4H-carborundum, B-for-C substitution neighboring a H interstitial defect (B_C–H_i), 4H structure, net charge 0, Cs-symmetric geometry; RPBE at r2SCAN's lattice; d(H–B) at the defect 1.197 Å
initially bare CoSi2(111), ending in a Si-Co-Si trilayer, after adsorbing 3.6 H per nm², reaction 1/2 H2(g) → H(surface), 1.10 nm^2 surface supercell; r2SCAN+rVV10 (remark: not checked against measurements); mean differential reaction energy over the range from zero to this coverage -0.65 eV; avg. reaction energy, initial coverage 0.9 nm⁻², final coverage as stated -0.67 eV